{"formula": "bare MgO(100) slab", "case": "etch step PF3(g) → F (on 2 Mg) + PF2 (on 2 Mg and 1 O), with the surface's Mg-O parted (PF3 breaking its P-F bond), 1.41 nm² surface cell", "xc": "HSE06-D3(BJ)//r2SCAN+rVV10", "remark": "the product is barely a minimum", "theoretical gap of the thin slab with its surface states (with the products adsorbed) [eV]": 4.81}